Simulation summary

HSE gives the (100) surface of orthorhombic BaTeS3 (Pnma) (top layer Te, then 3 S, from the bulk band edges) an electron affinity of 2.6 eV. r²SCAN gives the (001) surface of foordite (SnNb2O6) (top layer O, then O and O, from the bulk band edges) an electron affinity of 4.6 eV. r²SCAN gives the (001) surface of orthorhombic ZnSb (Pbca) (ending in Zn over Sb, from the bulk band edges) an electron affinity of 4.0 eV. HSE gives the (100) surface of cubic Cs3SbO3 (P213) (top layer O, then Cs, SbO and O, from the bulk band edges) an electron affinity of 0.6 eV. r²SCAN predicts that the (10-1) surface of monoclinic LaTiF7 (P21/c) (top layer La, then 2 F, from the bulk band edges) has an electron affinity of 4.5 eV. HSE gives the (001) surface of monoclinic Fe(TeO3)F (P21/c) (top layer F, then FeO, from the bulk band edges) an electron affinity of 5.5 eV. r²SCAN+rVV10 gives the (001) surface of monoclinic C2H4O6P2Sn2 (P21/c) (top layer Sn, then O, HO, H, P, C, O and Sn, from the bulk band edges) an electron affinity of 0.8 eV. r²SCAN+rVV10 gives the (001) surface of KSbS2 (C2/c) (ending in S over KSb, from the bulk band edges) an electron affinity of 3.1 eV. HSE gives the (110) surface of Mg2Si (Fm-3m) (ending in Mg2Si over Mg2Si, from the bulk band edges) an electron affinity of 3.6 eV. HSE predicts that the (001) surface of Ca2MgMoO6 (P21/c) (ending in 2 O over MgMo, from the bulk band edges) has an electron affinity of 3.7 eV. r²SCAN+U predicts that the (110) surface of orthorhombic MnAlF5 (Cmcm) (top layer 2 F, then Al, from the bulk band edges) has an electron affinity of 2.1 eV. HSE gives the (011) surface of triclinic SrCo(CO3)2 (P-1) (top layer O, then O and C, from the bulk band edges) an electron affinity of 1.7 eV. r²SCAN predicts that the (0001) surface of hexagonal Li3P (top layer Li, then LiP, from the bulk band edges) has an electron affinity of 2.0 eV. HSE gives the (0001) surface of hexagonal GaVO3 (P63/mmc) (top layer half a layer of GaO, then O, from the bulk band edges) an electron affinity of 3.5 eV. HSE predicts that the (100) surface of BaC4O4 (I4/mcm) (ending in 2 O over 2 C, from the bulk band edges) has an electron affinity of 2.1 eV. HSE gives the (001) surface of tetragonal MgHgZn2Se4 (I-42m) (top layer half a layer of Zn, then 2 Se, from the bulk band edges) an electron affinity of 4.1 eV.